According to MACE-MPA-0 (machine-learned potential), Y substituting for V (12-fold site) in V3B2 in P4/mbm (1 in 18) has a substitution energy E$_{sub}$ of 3.6 eV. At the SevenNet-0 (machine-learned potential) level, substitutional Zn on the Mg site in MgCu$_5$ in P6/mmm (1 in 6) shows a substitution energy E$_{sub}$ of 0.8 eV. According to DFT-PBEsol, substitutional S on the N site (3-fold site) in SrN$_6$ in Fddd (1 in 36) has a substitution energy E$_{sub}$ of 1.3 eV. At the optB88-vdW level, substitutional Ta on the W site (next to 6 Se) in W$_3$MoS$_2$Se$_6$ in Cm (1 in 6) (remark: doubtful: it includes the strain energy of another functional's geometry) shows a substitution energy E$_{sub}$ of -0.6 eV.